DFT results

Zr2V3Ni in R-3m by DFT (r2SCAN) → density of states at the Fermi level 0.98 per eV per atom
InPdSrBa in R3m, no. 160 by r2SCAN+rVV10 → density of states at the Fermi level 0.81 per eV per atom
AgCuSr<sub>2</sub> in Amm2, no. 38 by DFT (r2SCAN) → density of states at the Fermi level 0.59 per eV per atom
Nb<sub>2</sub>CrTe<sub>4</sub> in C2/m, no. 12 by DFT (r2SCAN) → density of states at the Fermi level 0.30 per eV per atom
VTa<sub>3</sub>C<sub>2</sub>As<sub>2</sub> in P3m1, no. 156 by DFT (r2SCAN) → density of states at the Fermi level 0.37 per eV per atom
Sn<sub>4</sub>Rh<sub>2</sub>Ca in Pnma, no. 62 by DFT (r2SCAN) → density of states at the Fermi level 0.29 per eV per atom
K3Ag2F7 in Ccce by DFT (r2SCAN) → density of states at the Fermi level 0.23 per eV per atom
Bi<sub>2</sub>In<sub>6</sub>Ca in C2/m, no. 12 by r2SCAN+rVV10 → density of states at the Fermi level 0.37 per eV per atom
Zn<sub>12</sub>CuPd<sub>3</sub> in P4/mmm, no. 123 by DFT (r2SCAN) → density of states at the Fermi level 0.27 per eV per atom
Zn<sub>3</sub>SrSb<sub>3</sub> in R-3, no. 148 by r2SCAN+rVV10 → density of states at the Fermi level 0.31 per eV per atom
Mn<sub>3</sub>La<sub>2</sub>Ge<sub>5</sub> in Ibam, no. 72 by DFT (r2SCAN) → density of states at the Fermi level 0.45 per eV per atom
Pt<sub>2</sub>PdRuLa<sub>6</sub> in R3, no. 146 by DFT (r2SCAN) → density of states at the Fermi level 0.78 per eV per atom
Pt<sub>4</sub>BaSi<sub>12</sub> in Im-3, no. 204 by DFT (r2SCAN) → density of states at the Fermi level 0.55 per eV per atom
Y2Ag3 in I4/mmm by DFT (r2SCAN) → density of states at the Fermi level 0.63 per eV per atom
Cr2CoNi3 in P2/c by DFT (r2SCAN) → density of states at the Fermi level 0.98 per eV per atom
Fe<sub>3</sub>Ge<sub>4</sub> in C2/m, no. 12 by DFT (r2SCAN) → density of states at the Fermi level 0.37 per eV per atom